Relaxed structures from a DFT study of these cases:
- Cu on In's site with added H near the interface of amorphous HfO2 on amorphous In2O3
- Cu on In's site near the interface of amorphous HfO2 on amorphous In2O3

They can include metastable forms and reference structures, such as a clean host or a free molecule. Learned potentials proposed many of the starting structures, and made any amorphous part.

A periodic cell (CuHHf40In51O158, charge +3), relaxed in r2SCAN:
251
Lattice="11 0 0 0 11 0 0 0 26.2338" pbc="T T T"
O 10.874 9.481 0.011
Hf 5.318 5.471 0.129
O 10.904 4.516 0.335
O 9.497 7.205 0.319
Hf 7.724 8.214 0.26
O 5.813 9.493 0.256
O 1.071 0.824 0.549
In 9.776 0.214 0.62
O 3.732 6.529 0.612
O 7.675 0.891 0.717
In 1.641 5.68 0.737
O 2.668 3.682 0.976
O 2.736 9.649 1.176
In 5.71 0.379 1.392
In 0.693 2.868 1.371
In 4.351 8.358 1.436
O 3.754 1.279 1.58
O 8.67 9.486 1.675
O 9.875 1.937 1.885
O 6.628 7.572 1.937
In 10.633 8.428 1.942
In 7.92 2.846 1.951
O 5.529 4.751 1.963
O 1.292 7.214 2.232
In 2.115 0.172 2.478
O 6.066 2.11 2.605
In 4.185 3.138 2.608
O 0.86 4.673 2.799
O 8.197 4.684 3.094
O 0.202 10.204 3.143
O 1.271 1.929 3.297
O 5.639 10.225 3.254
In 6.453 6.023 3.352
O 4.265 7.572 3.429
In 7.457 9.089 3.37
In 10.118 5.448 3.582
O 9.639 7.526 3.638
In 2.419 6.51 3.794
In 10.236 1.375 3.952
O 8.228 1.943 3.997
O 3.411 4.574 4.058
In 6.346 0.954 4.548
O 2.686 10.61 4.55
O 4.26 2.06 4.562
In 1.529 3.604 4.564
O 6.926 7.563 4.804
O 10.345 3.461 4.863
In 4.278 9.15 4.883
O 7.976 10.387 4.927
In 0.837 9.646 5.096
In 8.122 3.703 5.177
O 6.275 5.016 5.224
O 2.31 8.08 5.309
O 1.142 5.641 5.423
O 9.117 5.585 5.647
In 4.689 3.749 5.716
In 8.912 7.635 5.654
O 10.692 0.465 5.782
In 3.258 0.97 6.133
O 6.633 2.494 6.067
O 5.145 10.825 6.113
O 1.848 2.629 6.398
O 10.476 8.825 6.488
In 5.896 6.542 6.654
In 8.973 10.488 6.749
In 10.703 4.767 6.794
O 4.7 8.212 6.805
In 2.455 6.716 6.928
O 4.057 5.345 7.005
O 7.816 8.577 7.294
O 4.234 2.502 7.466
In 0.38 1.577 7.55
O 9.92 3.05 7.694
O 1.955 10.98 7.654
In 5.866 9.654 7.853
In 6.131 1.809 7.978
O 1.395 5.088 8.107
O 7.502 0.236 8.165
O 9.609 5.812 8.413
In 2.936 3.786 8.48
O 1.67 7.72 8.51
O 10.168 10.994 8.52
O 6.635 6.277 8.567
In 0.577 9.424 8.58
O 4.802 0.251 8.977
O 7.1 3.269 9.004
In 8.336 7.427 8.973
O 1.594 2.261 9.361
In 9.066 3.907 9.433
In 2.758 0.507 9.634
In 0.445 6.33 9.557
O 10.14 8.236 9.685
O 6.563 9.319 9.879
In 8.66 0.275 10.013
In 6.105 4.808 9.963
O 4.128 4.365 10.062
O 4.365 8.135 10.354
O 1.482 10.06 10.461
O 9.562 2.079 10.634
O 10.65 4.7 10.627
Cu 6.087 7.824 10.85
O 3.375 7.319 10.958
In 5.459 10.964 10.963
In 0.512 2.848 11.123
O 7.895 7.44 11.125
O 7.797 4.41 11.302
O 3.701 0.962 11.462
O 7.208 0.929 11.566
O 0.795 6.979 11.566
O 5.72 6.216 11.665
In 9.875 8.167 11.773
O 9.203 10.177 11.796
O 2.018 4.132 11.948
In 3.748 5.329 11.95
In 2.031 8.663 11.88
In 8.324 2.672 12.376
O 5.838 9.659 12.588
In 7.66 5.97 12.696
O 1.01 1.511 12.76
In 0.262 5.347 12.852
In 3.063 2.301 12.994
O 10.21 3.556 13.03
O 4.601 3.688 13.08
H 4.991 9.666 13.083
In 10.652 10.948 13.16
O 9.535 6.766 13.303
O 0.311 9.006 13.255
In 7.628 10.533 13.301
O 3.315 9.15 13.455
O 9.151 1.267 13.871
O 3.684 6.11 14.028
O 7.091 2.93 14.091
O 1.543 3.772 14.419
O 6.851 5.51 14.502
O 3.715 0.987 14.584
Hf 0.093 2.519 14.647
O 8.825 9.247 14.633
O 0.719 6.292 14.74
Hf 5.473 4.005 14.835
In 2.287 10.435 14.829
Hf 4.183 7.918 14.866
O 0.503 0.442 15.138
Hf 10.473 7.908 15.132
O 6.074 7.963 15.065
O 6.916 0.208 15.154
Hf 2.366 5.327 15.522
Hf 7.956 2.047 15.7
O 9.586 3.436 15.678
O 1.287 8.749 15.683
O 3.615 3.734 15.923
Hf 4.923 0.549 16.238
O 9.15 6.385 16.162
O 3.844 9.644 16.158
O 5.919 2.469 16.311
Hf 7.095 6.681 16.269
O 3.322 7.013 16.445
Hf 8.154 9.94 16.507
O 9.213 0.684 16.605
O 5.692 5.229 16.646
O 0.873 2.374 16.652
O 9.941 8.938 16.934
Hf 9.343 4.653 17.292
O 1.747 4.934 17.392
O 7.239 8.337 17.409
Hf 0.116 0.731 17.467
O 8.011 3.126 17.539
Hf 2.286 8.455 17.45
O 6.333 10.79 17.489
O 3.573 1.032 17.603
Hf 2.58 3.016 17.664
Hf 6.243 3.936 18.042
O 1.348 10.225 18.025
O 0.75 7.343 18.125
O 7.627 5.566 18.215
O 4.415 3.308 18.555
O 10.584 4.392 18.774
O 8.541 10.087 18.792
O 10.039 1.478 19.032
O 1.48 1.57 18.985
Hf 10.174 8.546 18.985
Hf 6.538 9.588 19.076
O 3.19 8.945 19.247
Hf 2.91 0.054 19.438
Hf 1.24 5.712 19.368
O 5.806 7.786 19.504
O 2.126 3.788 19.629
O 3.171 6.168 19.628
O 8.982 7.236 19.818
O 4.964 10.677 19.866
Hf 0.204 2.856 20.134
O 6.109 4.436 20.089
Hf 7.117 6.358 20.246
Hf 8.914 0.479 20.415
O 10.529 9.922 20.386
Hf 4.082 3.582 20.517
O 7.191 1.726 20.567
O 0.431 7.44 20.605
Hf 4.023 7.557 20.62
O 3.643 1.613 20.796
O 7.183 10.16 21.008
O 0.3 4.879 21.156
O 1.964 10.63 21.244
O 9.557 2.405 21.318
O 8.443 5.08 21.268
Hf 5.622 0.698 21.519
O 5.474 6.558 21.641
Hf 7.462 3.414 21.802
Hf 0.86 9.038 21.843
Hf 9.863 6.499 21.86
O 1.071 2.396 21.969
O 3.189 4.649 21.951
O 7.806 7.516 21.989
O 5.371 2.791 22.121
O 2.74 7.915 22.139
O 9.248 0.075 22.373
O 9.992 8.477 22.684
O 4.248 10.836 22.708
Hf 2.472 0.999 22.814
Hf 8.01 9.496 22.882
Hf 1.297 4.389 23
O 6.496 4.691 23.235
Hf 10.216 1.694 23.263
O 0.5 6.368 23.252
O 6.752 0.24 23.473
O 8.207 2.703 23.481
Hf 6.612 6.694 23.486
Hf 4.439 4.322 23.556
O 6.162 8.729 23.661
O 0.79 0.475 23.757
O 2.966 2.762 23.79
O 9.011 6.253 23.916
O 1.159 8.926 23.904
O 10.728 3.578 23.95
Hf 2.635 7.236 24.137
O 4.665 6.293 24.207
O 2.508 5.175 24.43
Hf 5.023 10.243 24.524
Hf 10.435 7.824 24.741
O 3.118 0.367 24.835
O 8.57 9.013 24.812
O 9.337 1.061 25.002
O 3.531 8.852 24.988
Hf 7.395 1.712 25.065
In 9.35 4.628 25.225
O 5.452 1.073 25.54
O 4.914 3.764 25.459
O 6.834 6.576 25.621
Hf 1.777 10.061 25.601
O 1.227 7.253 25.656
In 3.467 2.183 25.857
O 7.817 3.52 26.12

A periodic cell (CuHHf40In51O158, charge +4, net moment 1 μB), relaxed in r2SCAN:
251
Lattice="11 0 0 0 11 0 0 0 26.2338" pbc="T T T"
O 10.874 9.483 0.007
Hf 5.316 5.465 0.129
O 10.902 4.513 0.332
O 9.5 7.208 0.324
Hf 7.728 8.214 0.263
O 5.811 9.494 0.262
In 9.774 0.215 0.619
O 1.073 0.825 0.55
O 3.73 6.521 0.618
O 7.672 0.897 0.72
In 1.639 5.674 0.732
O 2.668 3.679 0.98
O 2.727 9.645 1.179
In 5.71 0.382 1.394
In 0.691 2.865 1.37
In 4.345 8.357 1.42
O 3.757 1.279 1.583
O 8.678 9.495 1.672
O 9.875 1.935 1.888
In 7.922 2.849 1.946
O 6.643 7.584 1.948
In 10.64 8.434 1.934
O 5.531 4.757 1.967
O 1.28 7.2 2.238
In 2.118 0.176 2.475
O 6.067 2.117 2.609
In 4.185 3.144 2.604
O 0.85 4.659 2.798
O 8.199 4.692 3.097
O 0.209 10.203 3.148
O 1.269 1.925 3.307
O 5.652 10.239 3.271
In 6.45 6.038 3.351
O 4.275 7.583 3.423
In 7.467 9.1 3.368
In 10.124 5.462 3.575
O 9.643 7.538 3.636
In 2.433 6.517 3.786
In 10.238 1.369 3.952
O 8.234 1.946 3.998
O 3.407 4.584 4.058
In 6.355 0.968 4.54
O 4.253 2.076 4.564
In 1.527 3.605 4.56
O 2.702 10.611 4.553
O 6.926 7.579 4.815
O 10.343 3.462 4.884
In 4.299 9.162 4.88
O 8.002 10.386 4.933
In 0.855 9.643 5.088
In 8.117 3.72 5.155
O 6.268 5.035 5.226
O 2.33 8.079 5.314
O 1.126 5.647 5.414
In 8.924 7.654 5.639
In 4.684 3.764 5.713
O 9.111 5.6 5.651
O 10.714 0.465 5.787
In 3.264 0.982 6.125
O 6.631 2.518 6.053
O 5.167 10.863 6.119
O 1.856 2.644 6.409
O 10.515 8.816 6.506
In 5.885 6.562 6.643
In 9.005 10.5 6.747
In 10.684 4.746 6.78
O 4.728 8.254 6.82
In 2.415 6.699 6.911
O 4.046 5.362 7.004
O 7.856 8.606 7.293
O 4.24 2.515 7.483
In 0.389 1.577 7.553
O 9.923 3.037 7.72
O 1.972 10.982 7.657
In 5.919 9.691 7.824
In 6.146 1.825 7.953
O 1.369 5.083 8.099
O 7.526 0.263 8.168
O 9.598 5.793 8.422
In 2.921 3.792 8.466
O 10.188 10.975 8.533
O 6.587 6.367 8.594
O 1.719 7.701 8.551
In 0.604 9.407 8.56
In 8.366 7.425 8.939
O 4.827 0.254 8.987
O 7.084 3.311 8.979
O 1.594 2.27 9.363
In 9.061 3.9 9.444
In 2.771 0.524 9.62
In 0.445 6.311 9.563
O 10.171 8.204 9.702
In 6.095 4.838 9.942
O 6.626 9.347 9.878
In 8.678 0.266 10.018
O 4.09 4.504 10.036
O 1.504 10.062 10.44
O 4.39 8.307 10.455
O 9.552 2.083 10.639
O 10.643 4.708 10.656
O 3.457 7.486 10.826
Cu 6.141 7.856 10.822
In 5.473 0.069 10.971
In 0.504 2.829 11.129
O 7.893 7.428 11.106
O 7.761 4.409 11.304
O 3.694 1.014 11.45
O 7.232 0.942 11.589
O 5.696 6.272 11.649
O 0.899 6.956 11.572
In 9.863 8.157 11.772
O 9.191 10.164 11.802
O 2.02 4.097 11.94
In 1.943 8.723 11.922
In 3.754 5.27 11.99
In 8.328 2.681 12.394
O 5.813 9.669 12.533
In 7.639 5.958 12.702
O 0.991 1.481 12.765
In 0.27 5.333 12.85
In 3.032 2.296 13.031
O 10.212 3.546 13.036
H 4.967 9.663 13.032
O 4.605 3.668 13.096
In 10.617 10.935 13.204
O 9.53 6.741 13.265
O 0.266 8.987 13.261
In 7.61 10.516 13.308
O 3.299 9.159 13.419
O 9.144 1.268 13.89
O 3.594 6.154 13.956
O 7.093 2.907 14.105
O 1.553 3.746 14.406
O 6.825 5.49 14.492
O 3.719 0.975 14.586
O 8.822 9.234 14.63
Hf 0.086 2.509 14.659
O 0.681 6.255 14.755
Hf 5.482 3.965 14.861
Hf 4.162 7.92 14.851
In 2.288 10.439 14.861
O 6.053 7.931 15.02
O 6.914 0.186 15.157
O 0.495 0.427 15.151
Hf 10.464 7.888 15.15
Hf 2.352 5.315 15.524
Hf 7.964 2.031 15.719
O 9.583 3.43 15.683
O 1.299 8.722 15.665
O 3.614 3.732 15.912
O 9.126 6.378 16.146
O 3.852 9.629 16.143
Hf 4.93 0.535 16.251
O 5.923 2.446 16.325
Hf 7.075 6.671 16.263
O 3.328 6.992 16.424
Hf 8.156 9.929 16.518
O 9.219 0.671 16.61
O 0.876 2.364 16.649
O 5.695 5.201 16.646
O 9.939 8.915 16.932
Hf 9.334 4.652 17.299
O 1.742 4.923 17.386
O 7.207 8.333 17.385
Hf 0.121 0.724 17.481
Hf 2.285 8.43 17.457
O 6.34 10.792 17.498
O 3.571 1.022 17.6
O 8.015 3.116 17.55
Hf 2.579 3.007 17.673
O 1.36 10.212 18.001
Hf 6.249 3.925 18.061
O 0.745 7.329 18.118
O 7.621 5.561 18.214
O 4.414 3.302 18.554
O 10.58 4.387 18.772
O 8.54 10.066 18.786
O 10.038 1.471 19.035
O 1.48 1.56 18.985
Hf 10.171 8.534 18.994
Hf 6.532 9.578 19.083
O 3.192 8.935 19.239
Hf 2.912 0.042 19.443
Hf 1.234 5.704 19.375
O 5.804 7.777 19.502
O 2.124 3.781 19.627
O 3.163 6.171 19.614
O 8.971 7.232 19.817
O 4.962 10.666 19.869
Hf 0.2 2.849 20.14
O 6.105 4.429 20.096
Hf 7.112 6.354 20.258
Hf 8.91 0.472 20.417
O 10.531 9.917 20.38
Hf 4.081 3.569 20.521
O 7.188 1.72 20.564
O 0.425 7.431 20.6
Hf 4.02 7.547 20.622
O 3.642 1.603 20.795
O 7.185 10.152 21.005
O 0.298 4.87 21.156
O 1.964 10.62 21.241
O 9.553 2.396 21.319
O 8.443 5.071 21.267
Hf 5.623 0.69 21.525
O 5.47 6.556 21.644
Hf 7.461 3.407 21.806
Hf 0.859 9.03 21.844
O 3.19 4.645 21.947
Hf 9.86 6.49 21.867
O 1.07 2.387 21.967
O 7.804 7.507 21.993
O 5.369 2.782 22.124
O 2.735 7.906 22.136
O 9.247 0.068 22.371
O 9.99 8.47 22.682
O 4.245 10.827 22.707
Hf 2.471 0.993 22.815
Hf 8.009 9.49 22.885
Hf 1.298 4.381 23.003
O 6.493 4.688 23.233
Hf 10.214 1.686 23.265
O 0.497 6.36 23.252
O 6.749 0.237 23.467
O 8.207 2.701 23.484
Hf 6.611 6.69 23.495
Hf 4.437 4.317 23.557
O 6.162 8.726 23.664
O 0.79 0.467 23.759
O 2.961 2.759 23.787
O 10.729 3.569 23.95
O 9.008 6.249 23.919
O 1.159 8.92 23.903
Hf 2.635 7.233 24.139
O 4.665 6.288 24.212
O 2.508 5.172 24.43
Hf 5.022 10.24 24.524
Hf 10.435 7.821 24.742
O 3.118 0.364 24.834
O 8.571 9.009 24.812
O 9.331 1.055 25.001
O 3.531 8.848 24.995
Hf 7.391 1.712 25.066
In 9.35 4.619 25.222
O 5.451 1.068 25.539
O 4.913 3.757 25.459
O 6.831 6.576 25.63
Hf 1.775 10.059 25.599
O 1.227 7.251 25.657
In 3.463 2.179 25.857
O 7.813 3.521 26.12

A periodic cell (CuHHf40In51O158, charge +2, net moment 1 μB), relaxed in r2SCAN:
251
Lattice="11 0 0 0 11 0 0 0 26.2338" pbc="T T T"
O 10.876 9.48 0.01
Hf 5.313 5.482 0.129
O 5.815 9.499 0.247
O 10.908 4.517 0.321
O 9.496 7.204 0.316
Hf 7.724 8.215 0.256
O 1.068 0.827 0.545
In 9.778 0.214 0.625
O 3.731 6.545 0.607
O 7.675 0.892 0.717
In 1.637 5.686 0.752
O 2.665 3.688 0.974
O 2.744 9.657 1.17
In 5.707 0.386 1.391
In 0.688 2.873 1.371
In 4.359 8.368 1.451
O 3.75 1.285 1.575
O 8.67 9.485 1.667
O 9.868 1.942 1.883
O 6.616 7.577 1.925
In 10.633 8.429 1.947
In 7.915 2.857 1.955
O 5.52 4.761 1.962
O 1.304 7.228 2.235
In 2.113 0.177 2.478
O 6.059 2.118 2.599
In 4.176 3.146 2.609
O 0.849 4.68 2.788
O 8.186 4.699 3.089
O 0.206 10.204 3.132
O 5.633 10.226 3.237
O 1.265 1.939 3.29
In 6.443 6.039 3.354
O 4.271 7.58 3.438
In 7.457 9.1 3.366
In 10.111 5.449 3.593
O 9.636 7.526 3.634
In 2.419 6.527 3.807
In 10.226 1.396 3.956
O 8.218 1.966 3.998
O 3.397 4.591 4.052
O 2.686 10.617 4.54
In 6.337 0.967 4.552
O 4.237 2.082 4.551
In 1.519 3.614 4.565
O 10.335 3.476 4.847
O 6.931 7.582 4.794
In 4.286 9.163 4.899
O 7.978 10.415 4.896
In 0.843 9.66 5.096
In 8.104 3.72 5.185
O 6.261 5.043 5.221
O 2.321 8.089 5.317
O 1.121 5.653 5.415
O 9.106 5.59 5.645
In 4.676 3.769 5.715
In 8.91 7.639 5.663
O 10.696 0.478 5.77
In 3.248 0.983 6.132
O 6.599 2.527 6.05
O 5.138 10.848 6.095
O 1.824 2.627 6.389
O 10.477 8.835 6.461
In 5.889 6.563 6.664
In 8.975 10.504 6.725
In 10.69 4.781 6.806
O 4.729 8.254 6.817
In 2.441 6.72 6.937
O 4.05 5.37 6.994
O 7.836 8.596 7.288
O 4.211 2.517 7.453
In 0.365 1.577 7.565
O 1.945 10.982 7.644
O 9.908 3.056 7.679
In 5.907 9.691 7.874
In 6.112 1.851 7.983
O 7.505 0.313 8.066
O 1.393 5.092 8.103
O 9.595 5.825 8.413
In 2.925 3.787 8.503
O 1.643 7.729 8.496
O 10.141 10.993 8.51
O 6.626 6.314 8.565
In 0.557 9.435 8.585
O 4.803 0.265 8.973
O 7.08 3.338 8.959
In 8.319 7.46 9.01
O 1.593 2.247 9.362
In 9.056 3.892 9.435
In 2.76 0.484 9.631
In 0.423 6.338 9.555
O 10.146 8.255 9.678
O 6.743 9.459 9.867
In 8.574 0.19 9.996
In 6.11 4.856 9.983
O 4.14 4.331 10.06
O 4.336 8.305 10.467
O 1.451 10.075 10.469
O 9.542 2.025 10.612
O 10.662 4.673 10.601
O 3.347 7.295 10.922
Cu 6.109 7.88 10.907
In 5.445 10.905 10.968
In 0.495 2.829 11.12
O 7.989 7.386 11.144
O 7.827 4.381 11.296
O 3.694 0.922 11.466
O 7.179 0.921 11.589
O 0.761 6.969 11.565
O 5.736 6.134 11.694
In 9.881 8.148 11.786
In 2.059 8.64 11.831
O 9.2 10.164 11.812
In 3.767 5.34 11.938
O 2.024 4.129 11.952
In 8.32 2.642 12.356
O 5.852 9.637 12.62
In 7.673 5.954 12.686
O 1.016 1.507 12.761
In 0.27 5.335 12.854
In 3.069 2.284 12.972
O 10.217 3.538 13.019
O 4.598 3.655 13.084
H 4.991 9.618 13.087
In 10.66 10.943 13.13
O 0.342 9.01 13.257
In 7.634 10.527 13.301
O 9.557 6.754 13.362
O 3.319 9.092 13.459
O 9.156 1.26 13.874
O 7.098 2.949 14.088
O 3.776 6.041 14.093
O 1.535 3.77 14.432
O 6.882 5.517 14.522
O 3.699 0.958 14.577
Hf 0.093 2.506 14.64
O 8.821 9.233 14.644
O 0.765 6.303 14.731
Hf 5.468 4.027 14.816
In 2.274 10.397 14.79
Hf 4.201 7.893 14.878
O 0.505 0.433 15.136
Hf 10.475 7.89 15.123
O 6.087 7.978 15.112
O 6.912 0.212 15.153
Hf 2.38 5.312 15.528
Hf 7.949 2.046 15.685
O 9.592 3.429 15.677
O 1.275 8.748 15.698
O 3.615 3.709 15.937
Hf 4.912 0.542 16.221
O 9.176 6.377 16.19
O 3.832 9.633 16.158
O 5.912 2.469 16.3
Hf 7.111 6.672 16.278
O 3.315 7.008 16.458
Hf 8.151 9.933 16.501
O 9.205 0.677 16.606
O 0.869 2.362 16.657
O 5.686 5.239 16.655
O 9.944 8.946 16.941
Hf 9.349 4.636 17.292
O 1.752 4.923 17.4
O 7.269 8.324 17.437
Hf 2.286 8.458 17.443
Hf 0.11 0.713 17.453
O 8.005 3.119 17.532
O 6.315 10.763 17.479
O 3.573 1.017 17.605
Hf 2.58 3.001 17.66
Hf 6.235 3.928 18.028
O 1.337 10.215 18.048
O 0.754 7.336 18.131
O 7.63 5.552 18.22
O 4.416 3.289 18.56
O 10.588 4.381 18.78
O 8.539 10.091 18.799
O 10.042 1.469 19.029
O 1.481 1.559 18.988
Hf 10.177 8.542 18.979
Hf 6.541 9.581 19.072
O 3.191 8.936 19.253
Hf 2.909 0.047 19.436
Hf 1.245 5.704 19.364
O 5.806 7.78 19.508
O 2.128 3.777 19.633
O 3.178 6.151 19.637
O 8.993 7.224 19.822
O 4.964 10.673 19.867
Hf 0.209 2.845 20.129
O 6.109 4.429 20.085
Hf 7.121 6.35 20.235
Hf 8.917 0.474 20.413
O 10.526 9.913 20.39
Hf 4.082 3.578 20.515
O 7.193 1.721 20.569
O 0.438 7.435 20.609
Hf 4.023 7.549 20.62
O 3.642 1.608 20.801
O 7.18 10.157 21.012
O 0.301 4.876 21.157
O 1.964 10.626 21.248
O 9.56 2.4 21.316
O 8.441 5.076 21.271
Hf 5.622 0.692 21.515
O 5.478 6.547 21.64
Hf 7.461 3.41 21.801
Hf 0.861 9.033 21.842
Hf 9.864 6.497 21.854
O 1.072 2.391 21.972
O 3.188 4.643 21.952
O 7.807 7.516 21.984
O 5.372 2.789 22.122
O 2.744 7.909 22.142
O 9.25 0.072 22.374
O 9.993 8.473 22.684
O 4.251 10.833 22.708
Hf 2.475 0.996 22.813
Hf 8.01 9.493 22.879
Hf 1.297 4.388 22.998
O 6.498 4.685 23.239
Hf 10.218 1.691 23.261
O 0.499 6.365 23.254
O 6.755 0.236 23.477
O 8.208 2.697 23.478
Hf 6.615 6.69 23.479
Hf 4.439 4.322 23.556
O 6.163 8.726 23.66
O 0.793 0.473 23.76
O 2.968 2.76 23.79
O 10.726 3.576 23.946
O 9.008 6.252 23.912
O 1.158 8.923 23.905
Hf 2.637 7.235 24.141
O 4.666 6.294 24.204
O 2.51 5.174 24.426
Hf 5.026 10.243 24.526
Hf 10.436 7.822 24.741
O 3.12 0.369 24.835
O 8.572 9.013 24.809
O 9.341 1.06 25.003
O 3.531 8.855 24.982
Hf 7.399 1.71 25.066
In 9.348 4.627 25.221
O 5.452 1.079 25.537
O 4.91 3.772 25.462
O 6.836 6.575 25.616
Hf 1.778 10.062 25.601
O 1.226 7.249 25.657
In 3.465 2.188 25.857
O 7.819 3.519 26.118

A periodic cell (CuHHf40In51O158, charge +1), relaxed in r2SCAN:
251
Lattice="11 0 0 0 11 0 0 0 26.2338" pbc="T T T"
O 10.898 9.543 0.024
O 9.543 7.181 0.213
Hf 7.719 8.237 0.163
O 5.925 9.525 0.184
Hf 5.605 5.536 0.334
O 0.045 4.647 0.403
In 1.86 5.775 0.522
In 9.871 0.307 0.601
O 1.093 0.852 0.599
O 3.949 6.545 0.587
O 7.757 0.95 0.741
O 2.75 3.741 1.014
O 2.856 9.66 1.176
In 5.758 0.371 1.374
In 0.794 2.982 1.433
In 4.467 8.365 1.545
O 3.799 1.303 1.597
O 6.551 7.259 1.697
O 8.675 9.356 1.653
O 9.933 2.059 1.882
In 10.69 8.333 1.902
In 7.925 2.859 2.052
O 5.602 4.596 2.095
O 1.455 7.22 2.105
In 2.151 0.162 2.477
O 6.115 1.976 2.711
In 4.204 3.065 2.729
O 0.969 4.718 2.961
O 5.52 9.943 3.002
O 0.205 10.178 3.064
O 8.19 4.647 3.201
O 1.385 1.963 3.303
In 7.432 9.05 3.263
In 6.393 5.923 3.498
O 4.282 7.351 3.477
In 10.121 5.326 3.68
O 9.912 7.438 3.731
In 2.34 6.37 3.772
In 10.322 1.438 3.886
O 8.288 1.909 4.1
O 3.499 4.47 4.21
O 2.664 10.515 4.5
In 6.356 0.884 4.618
O 7.054 7.543 4.575
O 4.339 1.947 4.663
In 1.577 3.573 4.71
O 10.414 3.413 4.864
In 4.179 8.946 4.861
O 7.863 10.319 4.852
In 0.787 9.57 5.025
O 2.213 7.99 5.28
In 8.217 3.555 5.447
O 6.337 4.979 5.478
O 1.208 5.567 5.579
O 10.768 0.477 5.663
O 9.125 5.48 5.732
In 8.879 7.526 5.661
In 4.798 3.593 5.893
O 5.096 10.544 5.957
In 3.283 0.798 6.148
O 6.679 2.295 6.215
O 1.948 2.537 6.474
O 10.304 8.892 6.45
In 9.018 10.653 6.537
O 4.54 7.927 6.82
In 10.69 4.884 7.002
In 2.517 6.664 6.99
In 5.872 6.327 7.066
O 4.077 5.138 7.226
O 7.416 7.873 7.21
In 0.392 1.58 7.526
O 9.763 3.025 7.546
O 1.893 10.851 7.54
O 4.289 2.237 7.579
In 5.827 9.448 7.711
O 7.455 10.867 7.878
In 6.191 1.607 8.234
O 1.475 4.954 8.171
O 10.167 0.072 8.346
O 10 6.468 8.254
In 2.959 3.58 8.534
In 0.366 9.257 8.54
O 6.931 3.611 8.629
O 1.667 7.654 8.595
O 4.718 10.843 8.894
In 8.294 7.368 9.043
O 6.279 6.442 9.235
O 1.515 2.156 9.389
In 2.689 0.326 9.483
In 8.791 3.258 9.465
In 0.625 6.071 9.708
O 9.54 8.908 9.777
O 6.56 8.968 9.786
In 8.725 10.877 9.93
O 6.997 1.121 10.206
O 4.078 3.986 10.219
O 10.237 4.502 10.179
In 6.041 4.573 10.274
O 1.338 9.975 10.323
Cu 5.875 7.564 10.729
O 9.537 1.737 10.795
H 9.179 5.739 10.758
In 5.51 10.639 10.911
O 8.52 6.45 11.013
In 0.363 2.971 11.157
O 3.666 0.592 11.277
O 7.646 3.861 11.408
O 1.588 4.78 11.354
O 0.368 7.254 11.387
O 5.463 6.096 11.689
In 9.565 8.213 11.88
In 1.79 8.807 11.933
In 3.551 5.145 11.976
O 5.49 8.716 12.121
O 8.625 10.118 12.118
In 7.69 1.93 12.26
O 2.879 7.106 12.463
O 6.204 0.503 12.695
O 1.214 1.925 12.786
In 3.375 1.867 12.81
O 4.527 3.533 12.996
O 10.239 4.054 12.974
In 0.503 5.776 12.987
In 8.349 5.056 13.096
O 0.092 9.131 13.28
O 3.133 9.478 13.446
O 9.546 6.874 13.519
In 6.965 9.832 13.63
In 10.083 10.867 13.673
O 9.241 1.701 13.853
Hf 4.248 7.825 13.893
O 7.135 3.174 14.004
O 1.592 4.266 14.226
O 4.155 5.783 14.183
Hf 0.22 2.836 14.49
O 6.958 5.641 14.5
O 3.775 1.137 14.69
O 6.085 8.237 14.729
Hf 5.395 4.195 14.757
O 8.791 9.44 14.79
In 2.292 10.65 14.9
O 0.791 6.56 14.96
O 0.497 0.72 15.101
Hf 10.452 8.035 15.243
O 6.979 0.377 15.295
Hf 2.532 5.575 15.542
Hf 8.008 2.284 15.627
O 9.645 3.735 15.604
O 1.138 9.101 15.729
O 3.332 7.495 15.819
O 3.608 3.842 15.925
Hf 7.013 6.944 16.133
O 9.081 6.631 16.205
Hf 4.979 0.757 16.331
O 5.971 2.74 16.275
O 3.802 10.07 16.408
O 0.974 2.674 16.526
O 9.293 0.953 16.584
O 5.644 5.506 16.605
Hf 8.187 10.236 16.679
O 9.906 9.106 17.024
Hf 2.425 8.715 17.233
Hf 9.358 4.888 17.254
O 7.07 8.631 17.259
Hf 0.2 1.028 17.403
O 1.992 5.255 17.435
O 8.057 3.364 17.485
O 6.393 0.145 17.678
O 3.693 1.37 17.74
Hf 2.64 3.245 17.674
Hf 6.262 4.185 17.965
O 1.399 10.488 17.971
O 0.861 7.576 18.089
O 7.611 5.798 18.175
O 4.436 3.683 18.555
O 10.679 4.619 18.693
O 8.554 10.256 18.838
O 1.496 1.822 18.934
O 10.077 1.685 19.019
Hf 10.297 8.728 18.992
Hf 6.532 9.792 19.12
O 3.19 9.11 19.152
Hf 1.317 5.958 19.34
Hf 2.928 0.244 19.382
O 5.868 7.955 19.431
O 2.152 4.004 19.662
O 3.253 6.328 19.689
O 9.07 7.404 19.788
O 4.931 10.752 19.975
Hf 0.236 3.092 20.116
O 6.205 4.587 20.077
Hf 7.183 6.524 20.181
Hf 8.96 0.678 20.413
O 10.589 10.137 20.384
Hf 4.124 3.823 20.527
Hf 4.076 7.814 20.539
O 7.226 1.895 20.593
O 0.51 7.648 20.584
O 3.721 1.835 20.738
O 7.209 10.349 21.031
O 0.309 5.08 21.15
O 8.488 5.266 21.249
O 2.018 10.867 21.219
O 9.592 2.613 21.317
Hf 5.635 0.9 21.531
O 5.523 6.742 21.524
Hf 7.49 3.606 21.794
Hf 9.921 6.677 21.828
Hf 0.919 9.262 21.818
O 1.113 2.622 21.969
O 3.214 4.817 22.019
O 7.857 7.698 21.965
O 5.398 2.977 22.14
O 2.814 8.187 22.065
O 9.28 0.273 22.373
O 10.05 8.662 22.654
O 4.279 0.075 22.753
Hf 2.483 1.192 22.835
Hf 8.061 9.672 22.87
Hf 1.327 4.573 23.008
O 6.512 4.873 23.196
O 0.679 6.598 23.184
Hf 10.235 1.919 23.264
Hf 6.541 6.884 23.361
O 6.803 0.409 23.522
O 8.207 2.86 23.492
Hf 4.484 4.479 23.617
O 6.189 8.919 23.6
O 0.793 0.694 23.716
O 3.03 2.909 23.844
O 9.233 6.388 23.86
O 1.208 9.146 23.863
O 10.754 3.792 23.985
O 4.609 6.51 23.985
Hf 2.683 7.402 24.012
O 2.507 5.328 24.524
Hf 5.061 10.388 24.524
Hf 10.509 7.975 24.68
O 8.617 9.112 24.791
O 3.12 0.484 24.894
O 3.59 8.982 24.914
O 9.391 1.238 25.02
Hf 7.461 1.869 25.093
In 9.427 4.893 25.367
O 6.913 6.623 25.428
O 5.008 3.955 25.511
O 5.507 1.205 25.593
O 1.341 7.49 25.614
Hf 1.859 10.086 25.655
In 3.568 2.3 25.889
O 7.867 3.691 26.209
